First-principles data

Within r²SCAN, Hf3FeRu4 in P4/mmm is found to have a mean interband ε2 from 800 to 2500 nm of 20.

Within r²SCAN, LiSc2SnO in P4/mmm is found to have a mean interband ε2 from 800 to 2500 nm of 12.

Within r²SCAN, La3Zn2Ge4 in C2/m is found to have a mean interband ε2 from 800 to 2500 nm of 27.

Y4Ni11In20 in C2/m was studied in r²SCAN, where its mean interband ε2 from 800 to 2500 nm equals 38.

ScIrSi in P-62m was studied in r²SCAN, where its mean interband ε2 from 800 to 2500 nm equals 20.

Within r²SCAN, Mg2Ni2Al3 in C2/m is found to have a mean interband ε2 from 800 to 2500 nm of 28.

La3RhAl3Ge2 in P-62m was studied in r²SCAN, where its mean interband ε2 from 800 to 2500 nm equals 18.

Within r²SCAN, PdPtAgAl in P4mm is found to have a mean interband ε2 from 800 to 2500 nm of 22.

Within r²SCAN, Rh3InAl2 in P4/mmm is found to have a mean interband ε2 from 800 to 2500 nm of 22.

Within r²SCAN, BaMgPtGe2 in I-4m2 is found to have a mean interband ε2 from 800 to 2500 nm of 18.

Within r²SCAN, DyRhIn in P-62m is found to have a mean interband ε2 from 800 to 2500 nm of 46.

Within r²SCAN, MgNiB4 in Pbam is found to have a mean interband ε2 from 800 to 2500 nm of 20.

Within r²SCAN, Ti10NiSb5 in I422 is found to have a mean interband ε2 from 800 to 2500 nm of 39.

Within r²SCAN, BaPt2Si2 in C2/m is found to have a mean interband ε2 from 800 to 2500 nm of 11.

TaZnGa in Amm2 was studied in r²SCAN, where its mean interband ε2 from 800 to 2500 nm equals 35.

Within r²SCAN, Nb2RuTe4 in C2/m is found to have a mean interband ε2 from 800 to 2500 nm of 23.